| formula | symmetry | case | lab value | functional | remark | result |
|---|---|---|---|---|---|---|
| C | - | sheet | - | SCAN | doubtful | work function 4.25 eV |
| ZnMnSeS | P3m1 | 2 + 2 superlattice | - | DFT-HSE06 | - | net moment 1.25 μB per atom |
| Bi2Te2Se | - | free-standing 2D crystal, two layers, parallel, Te over Te | - | PBE+D3(BJ) | - | binding energy of the two layers 0.234 J/m² |
| CoCl2 | - | free-standing 2D crystal, two layers, turned 180°, Cl over a deeper Cl | - | rev-vdW-DF2 | - | largest spin moment on one atom 2.483 μB; binding energy of the two layers 0.230 J/m² |
| tetragonal Sn2Cs2IBrCl4 | P4/mmm | 1 + 1 superlattice | - | RPBE | - | hole mass (harmonic mean over directions) 0.086 m_e |
| CdCl2 | - | free-standing 2D crystal, two layers, parallel, Cl over Cd | - | PET-OMat-S+D3(BJ) (machine-learned potential) | - | binding energy of the two layers 0.183 J/m² |
| orthorhombic VTiO4 | Pnc2 | - | - | DFT-r2SCAN | - | lattice constant a 4.846 Å; lattice constant b 4.502 Å; lattice constant c 5.479 Å; density 4.524 g/cm³; mean distance to the nearest neighbour 1.875 Å; mean distance from Ti to its 6 nearest neighbours 1.971 Å |
| rhombohedral AlYO3 | R-3c | - | AlYO3 (perovskite, Pnma): formation enthalpy -1813.4 kJ/mol (298 K) | DFT-PBEsol | - | energy of formation -3.45 eV per atom |
| CuAu-ordered Ga2PAs | - | - | - | GLLB-SC | doubtful | mean electron mass 0.10 electron masses |
| tetragonal KRbCl2 | P4/mmm | 3 + 3 superlattice | - | RPBE | - | volume 32.8 Å³ per atom |
| CdMgZn2Se4 | P3m1 | - | - | DFT-PBEsol | - | volume 24.7 Å³ per atom |
| PtSe2 | - | sheet | - | DFT-r2SCAN | doubtful: it includes the strain energy of another functional's geometry | energy of formation -0.43 eV per atom |
| cubic AlLaO3 | Pm-3m | - | - | DFT-PBE | doubtful | hole mass (harmonic mean over directions) 0.916 m_e |
| hexagonal NiCoMn2Si2 | P-6m2 | 1 + 1 superlattice | - | DFT-PBEsol | - | energy of formation -0.49 eV per atom |
| monoclinic V2WTiO8 | P2 | 1 + 1 superlattice | - | PET-OMat-S (machine-learned potential) | - | shear modulus (Hill average) 80.91 GPa; Young's modulus (Hill average) 211.8 GPa; highest zone-centre vibration of the computed cell 851.6 cm⁻¹; Poisson's ratio (Hill average) 0.309; longitudinal speed of sound in a polycrystal 7.115 km/s; transverse speed of sound in a polycrystal 3.739 km/s |
| WSe2 | - | sheet, two layers, turned 180°, Se over a hollow | - | rev-vdW-DF2 | - | electron affinity 3.86 eV |